Calculated properties

## rutile phase of TiO2, (001) film at 25% of the full misfit strain on RhO2, space group P42/mnm
PBEsol results
remark: not checked against measurements
min. optical phonon freq. at Γ (24 atoms/cell, no NAC): 24 1/cm
Gamma-point frequency of the top optical branch (24-atom cell, nonanalytic term omitted): 806 1/cm

## anatase TiO2 co-doped with 1 Ta on Ti and 1 N on O sites per 16 formula units, lowest-energy configuration found, zero stress, space group Pm
PBEsol results
remark: not checked against measurements
min. optical phonon freq. at Γ (48 atoms/cell, no NAC): 63 1/cm
Gamma-point frequency of the top optical branch (48-atom cell, nonanalytic term omitted): 929 1/cm

## rutile phase of TiO2, I212121, fully optimized at zero pressure
PBEsol results
remark: not checked against measurements; its symmetry isn't settled
min. optical phonon freq. at Γ (24 atoms/cell, no NAC): 13 1/cm
Gamma-point frequency of the top optical branch (24-atom cell, nonanalytic term omitted): 795 1/cm

## 8-formula-unit anatase TiO2 supercell with 1 Ge substituted for Ti, space group P-42m, zero stress
PBEsol results
remark: not checked against measurements
min. optical phonon freq. at Γ (24 atoms/cell, no NAC): 68 1/cm
Gamma-point frequency of the top optical branch (24-atom cell, nonanalytic term omitted): 815 1/cm

## (Be, Sb) co-doped anatase TiO2 (1 Be_Ti + 2 Sb_Ti in 8 f.u.), stress-free P1 structure, lowest-energy arrangement identified
PBEsol results
remark: not checked against measurements
min. optical phonon freq. at Γ (24 atoms/cell, no NAC): 61 1/cm
Gamma-point frequency of the top optical branch (24-atom cell, nonanalytic term omitted): 944 1/cm

## anatase TiO2 co-doped with 1 Ba on Ti and 2 F on O sites per 8 formula units, lowest-energy arrangement identified, zero stress, space group P-42m
PBEsol results
remark: not checked against measurements
min. optical phonon freq. at Γ (24 atoms/cell, no NAC): 56 1/cm
Gamma-point frequency of the top optical branch (24-atom cell, nonanalytic term omitted): 814 1/cm

## Ruddlesden-Popper-type Sr5Ti4O13, (001) film at +3% biaxial strain, space group Cmc21
PBEsol results
remark: not checked against measurements
min. optical phonon freq. at Γ (44 atoms/cell, no NAC): 58 1/cm
Gamma-point frequency of the top optical branch (44-atom cell, nonanalytic term omitted): 796 1/cm

## TiO2 in the rutile structure with Al on 1 of the Ti sites and F on 1 of the O sites in 8 formula units, pseudomorphic (110) film on RuO2, lowest-energy arrangement identified, monoclinic Cm
PBEsol results
remark: not checked against measurements
min. optical phonon freq. at Γ (24 atoms/cell, no NAC): 54 1/cm
Gamma-point frequency of the top optical branch (24-atom cell, nonanalytic term omitted): 830 1/cm

## coherent, periodic (111) multilayer of perovskite-phase SrTiO3 and CaTiO3, alternating 2 and 2 cation planes, zero stress, space group P1
PBEsol results
remark: not checked against measurements
min. optical phonon freq. at Γ (40 atoms/cell, no NAC): 41 1/cm
Gamma-point frequency of the top optical branch (40-atom cell, nonanalytic term omitted): 808 1/cm

## anatase TiO2 co-doped with 1 Be on Ti and 2 F on O sites per 8 formula units, stress-free P1 structure, lowest-energy arrangement identified
PBEsol results
remark: not checked against measurements
min. optical phonon freq. at Γ (24 atoms/cell, no NAC): 72 1/cm
Gamma-point frequency of the top optical branch (24-atom cell, nonanalytic term omitted): 953 1/cm

## anatase TiO2 with 2 Ca for Ti and 2 O vacancies in 8 formula units, lowest arrangement found, stress-free, space group P-1
PBEsol results
remark: not checked against measurements; the anatase cell is probably only metastable; the anatase cell is partly reconstructed
min. optical phonon freq. at Γ (22 atoms/cell, no NAC): 63 1/cm
Gamma-point frequency of the top optical branch (22-atom cell, nonanalytic term omitted): 941 1/cm

## 8-formula-unit SrTiO3 perovskite supercell with 1 C substituted for Ti, P1, fully optimized at zero pressure
PBEsol results
remark: not checked against measurements
min. optical phonon freq. at Γ (40 atoms/cell, no NAC): 39 1/cm
Gamma-point frequency of the top optical branch (40-atom cell, nonanalytic term omitted): 1415 1/cm

## rutile TiO2 with 2 Al for Ti and 1 O vacancy in 8 formula units, lowest arrangement found, (100) film at -1% biaxial strain, space group P1
PBEsol results
remark: not checked against measurements
min. optical phonon freq. at Γ (23 atoms/cell, no NAC): 99 1/cm
Gamma-point frequency of the top optical branch (23-atom cell, nonanalytic term omitted): 858 1/cm

## perovskite compound NaTaO3, Pnma, fully optimized at zero pressure
PBEsol results
remark: not checked against measurements
min. optical phonon freq. at Γ (20 atoms/cell, no NAC): 59 1/cm
Gamma-point frequency of the top optical branch (20-atom cell, nonanalytic term omitted): 938 1/cm

## perovskite compound LaAlO3, (001) film coherently strained by +2% in plane, Imma space group
PBEsol results
remark: not checked against measurements
min. optical phonon freq. at Γ (20 atoms/cell, no NAC): 43 1/cm
Gamma-point frequency of the top optical branch (20-atom cell, nonanalytic term omitted): 730 1/cm

## perovskite compound BaSnO3, epitaxial (001) film, -1% in-plane biaxial strain, I4/mcm symmetry
PBEsol results
remark: not checked against measurements; functionals give different space groups
min. optical phonon freq. at Γ (20 atoms/cell, no NAC): 67 1/cm
Gamma-point frequency of the top optical branch (20-atom cell, nonanalytic term omitted): 745 1/cm

## perovskite SrHfO3, (111) film at -2% biaxial strain, space group P21/c
PBEsol results
remark: not checked against measurements
min. optical phonon freq. at Γ (20 atoms/cell, no NAC): 87 1/cm
Gamma-point frequency of the top optical branch (20-atom cell, nonanalytic term omitted): 830 1/cm

## perovskite-phase SrHfO3 with Nb occupying 1 of the Hf sites and N occupying 1 of the O sites in 8 formula units, stress-free P1 structure, lowest-energy arrangement identified
PBEsol results
remark: not checked against measurements
min. optical phonon freq. at Γ (40 atoms/cell, no NAC): 67 1/cm
Gamma-point frequency of the top optical branch (40-atom cell, nonanalytic term omitted): 891 1/cm

## Ruddlesden-Popper-type Sr2TiO4, epitaxial (001) film, +0.5% in-plane biaxial strain, I4/mmm symmetry
PBEsol results
remark: not checked against measurements
min. optical phonon freq. at Γ (28 atoms/cell, no NAC): 65 1/cm
Gamma-point frequency of the top optical branch (28-atom cell, nonanalytic term omitted): 799 1/cm

## Ruddlesden-Popper-type Sr2ZrO4, epitaxial (001) film, +2% in-plane biaxial strain, P42/ncm symmetry
PBEsol results
remark: not checked against measurements
min. optical phonon freq. at Γ (28 atoms/cell, no NAC): 65 1/cm
Gamma-point frequency of the top optical branch (28-atom cell, nonanalytic term omitted): 725 1/cm

## anatase TiO2 co-doped with 2 Sb on Ti and 2 N on O sites per 8 formula units, lowest-energy configuration found, zero stress, space group Pm
PBEsol results
remark: not checked against measurements
min. optical phonon freq. at Γ (24 atoms/cell, no NAC): 23 1/cm
Gamma-point frequency of the top optical branch (24-atom cell, nonanalytic term omitted): 896 1/cm

## Y-doped SrTiO3 perovskite with 1 Y on Ti sites and 1 interstitial hydrogen per 8 f.u., stress-free P1 structure, lowest-energy arrangement identified
PBEsol results
remark: not checked against measurements
min. optical phonon freq. at Γ (41 atoms/cell, no NAC): 53 1/cm
Gamma-point frequency of the top optical branch (41-atom cell, nonanalytic term omitted): 2735 1/cm

## perovskite SrZrO3 with 4 Ca for Sr in 8 formula units, one quasi-random cell, stress-free, space group Pm
PBEsol results
remark: not checked against measurements
min. optical phonon freq. at Γ (40 atoms/cell, no NAC): 59 1/cm
Gamma-point frequency of the top optical branch (40-atom cell, nonanalytic term omitted): 768 1/cm

## rutile phase of TiO2, (111) film coherently strained to IrO2, space group Cm
PBEsol results
remark: not checked against measurements; its symmetry isn't settled
min. optical phonon freq. at Γ (24 atoms/cell, no NAC): 15 1/cm
Gamma-point frequency of the top optical branch (24-atom cell, nonanalytic term omitted): 819 1/cm

## anatase TiO2 with 1 N for O and 1 interstitial H in 8 formula units, lowest arrangement found, stress-free, space group Cm
PBEsol results
remark: not checked against measurements
min. optical phonon freq. at Γ (25 atoms/cell, no NAC): 67 1/cm
Gamma-point frequency of the top optical branch (25-atom cell, nonanalytic term omitted): 3210 1/cm

## rutile TiO2 with 2 Al for Ti and 1 O vacancy in 16 formula units, lowest arrangement found, (100) film at +1% biaxial strain, space group P1
PBEsol results
remark: not checked against measurements; the rutile cell can't hold a distortion that may lower it
min. optical phonon freq. at Γ (47 atoms/cell, no NAC): 77 1/cm
Gamma-point frequency of the top optical branch (47-atom cell, nonanalytic term omitted): 876 1/cm

## Ruddlesden-Popper phase Sr3Ti2O7 with 2 La-for-Sr and 2 Na-for-Sr substitutions per 2 formula units, lowest arrangement found, stress-free, space group Cc
PBEsol results
remark: not checked against measurements
min. optical phonon freq. at Γ (24 atoms/cell, no NAC): 36 1/cm
Gamma-point frequency of the top optical branch (24-atom cell, nonanalytic term omitted): 809 1/cm

## anatase TiO2 with 1 Si for Ti in 8 formula units, (101) film at +2% biaxial strain, space group Cm
PBEsol results
remark: not checked against measurements
min. optical phonon freq. at Γ (24 atoms/cell, no NAC): 56 1/cm
Gamma-point frequency of the top optical branch (24-atom cell, nonanalytic term omitted): 811 1/cm

## rutile phase of TiO2, (101) film strained by 25% of its lattice mismatch with SnO2, P1 phase
PBEsol results
remark: not checked against measurements; its symmetry isn't settled; a negative frequency is imaginary
min. optical phonon freq. at Γ (24 atoms/cell, no NAC): -2 1/cm
Gamma-point frequency of the top optical branch (24-atom cell, nonanalytic term omitted): 781 1/cm

## rutile TiO2 with 1 Ti replaced by Si in a supercell of 8 formula units, coherent (101) epilayer on SnO2 substrate, SG P1
PBEsol results
remark: not checked against measurements
min. optical phonon freq. at Γ (24 atoms/cell, no NAC): 70 1/cm
Gamma-point frequency of the top optical branch (24-atom cell, nonanalytic term omitted): 816 1/cm

## TiO2 in the rutile structure with Ti partially replaced by Gd and Ta (1 and 1, respectively, in 8 formula units), lowest-energy config. found, stress = 0, SG Cm
PBEsol results
remark: not checked against measurements; its symmetry isn't settled; a negative frequency is imaginary
min. optical phonon freq. at Γ (24 atoms/cell, no NAC): -11 1/cm
Gamma-point frequency of the top optical branch (24-atom cell, nonanalytic term omitted): 834 1/cm

## rutile TiO2 with 1 O replaced by S in a supercell of 8 formula units, stress-free, space group Cm
PBEsol results
remark: not checked against measurements
min. optical phonon freq. at Γ (24 atoms/cell, no NAC): 76 1/cm
Gamma-point frequency of the top optical branch (24-atom cell, nonanalytic term omitted): 782 1/cm